At the N12 level, Pb$_5$S$_4$Se (R$\bar{3}$m) shows a volume of 27 Å³/atom. According to PET-OMat-S (machine-learned potential), Nb2PdSi2 (Immm) (-0.75% uniaxial strain along [100]) (remark: without LO-TO splitting) has a highest zone-center phonon frequency of 477 cm-1. At the optB88-vdW level, NbRuIrCo (Pmmm) (at 3 GPa) shows a density of states within about 0.2 eV of the Fermi level of 0.878 states/eV per atom and a mean Fermi velocity of 4.075 10⁵ m/s. According to MACE-MPA-0 (machine-learned potential), BaSnHgO$_2$Cl$_2$ (Cm) (remark: without LO-TO splitting) has a highest zone-center phonon frequency of 522 cm-1. At the LDA level, CaF2-type nickel disilicide (+3.6% biaxial strain in the (111) plane, other dimensions held) (remark: without LO-TO splitting) shows a highest zone-center phonon frequency of 309 cm-1. At the HSE level, Nb$_2$Ni (I4/mcm) (+2.4% biaxial strain in the (100) plane, other dimensions held) shows a lowest optical phonon at the zone centre (negative if imaginary) of 10.50 cm⁻¹. At the LDA level, TaSiAs (P4/nmm) shows a density of states within about 0.2 eV of the Fermi level of 0.228 states/eV per atom. At the HSE level, Cr$_8$AlIn (P$\bar{1}$) (remark: not the ground state; doubtful) shows a volume of 12 Å³/atom. According to PET-OMat-S (machine-learned potential), InB$_3$PSb$_3$ (Pmm2) has a volume of 21 Å³/atom. At the r2SCAN+D3(BJ)-ATM level, Al2TaNbO8 (Immm) (remark: doubtful: it includes the strain energy of another functional's geometry) shows an energy of mixing from AlNbO4 and AlTaO4 in the Cmmm structure of 0.267 meV/atom. At the SOGGA level, KLu2NbO6 (R3) shows a calculated band gap of 3.6 eV. According to r²SCAN, RbRhTe$_2$ (R$\bar{3}$m) (on the lattice of KRhTe2) has a mean distance to the nearest neighbour of 2.895 Å and a mean distance from the Rb site to its 6 nearest neighbours of 3.509 Å.